First-principles data

Formula; Symmetry; Functional; Remark; Bulk modulus [GPa]
Ti5Mo3; #25; PET-OMAD-S (machine-learned potential); doubtful: the cell is unstable against strain in DFT; 134
Ti2NbSn; #63; PET-OMat-S (machine-learned potential); -; 123
Sc5Bi3S; P63/mcm; PBEsol; -; 79
Ga2MnWO8; #65; PBEsol; -; 197
Ti4TaFe5; #123; EAM (force field); -; 147
Ir4Ni5; #139; PET-OMat-S (machine-learned potential); -; 255
RuCo2Ni3Al6; #10; SevenNet-l3i5 (machine-learned potential); -; 190
Mg2Zr2Cd; #139; MACE-MPA-0 (machine-learned potential); -; 62